Simulation summary

* F_O in a-InGaZnO4, charge +1, as a fluoride ion, with F bonded to Zn at 2.09 Å, Ga at 2.19 Å, In at 2.20 Å: r²SCAN (remark: a learned potential made the glass) highest harmonic frequency from a partial Hessian of the defect atoms only 342 cm⁻¹, AIM charge q(F) of that atom -0.79 e